First-principles data

crystal & space group & system & experiment & theory & result \\
\hline
ordered InAs0.6Sb0.4 & No. 8 & neutral indium vacancy (site 1 of 5), 30-atom cell, from the pure elements & - & MACE-MPA-0+D3(BJ) (machine-learned potential) & defect formation energy 1.72 eV \\
ordered ZnS0.5Te0.5 & No. 156 & - & ZnS0.5Te0.5 (alloy): band gap = 2.36 eV & GGA-PBEsol & computed widest gap near the Fermi level 0.351 eV; computed gap between filled and empty levels 0.351 eV \\
(10-10) Cu2Al3 surface & No. 164 & 3.6 Å film & - & GGA-PBE & mean distance to the nearest neighbour 2.504 Å; distance between the film's outermost nuclei 2.373 Å; shortest distance between two atoms 2.504 Å \\
MgSnAs2 & R3m & (11-20) surface, 8.6 Å film & - & GGA-PBE & computed smallest direct gap 0.646 eV \\
Sb2Se3 & - & Ge substituting for Sb (6-fold site) in a sheet, 12.5% Ge & - & r²SCAN & net spin moment of the cell 1 μB; largest spin moment on one atom 0.174 μB \\
Co3Pt3Ni2 & No. 160 & - & - & EAM (force field) & bulk modulus 196 GPa \\
(100) Ga2AlNP2 surface & No. 44 & 7.2 Å film & - & GGA-PBE & ionization potential 5.08 eV \\
layered LiTiO2 & - & bismuth substitutional on titanium, 25% Bi & - & GGA-PBEsol & density of states within about 0.4 eV of the Fermi level 0.479 states/eV per atom \\
titanium orthosilicate (TiSiO4) & No. 3 & indium substitutional on titanium (site 2 of 2), 1 in 6 & - & GGA-PBE & net spin moment of the cell 1 μB; largest spin moment on one atom 0.118 μB \\
(001) rock salt titanium nitride surface & - & 19.1 Å film & TiN (Fm-3m): work function = 4.7 eV & GGA-PBEsol & work function 3.06 eV \\
PdSe2 & Pa-3 & (100) surface, 12.4 Å film & - & PW91 & density of states within about 0.2 eV of the Fermi level 0.453 states/eV per atom \\
(001) FeSi-type PdAl surface & - & 9.8 Å film & - & GGA-PBE & mean distance to the nearest neighbour 2.566 Å; distance between the film's outermost nuclei 8.040 Å; shortest distance between two atoms 2.551 Å \\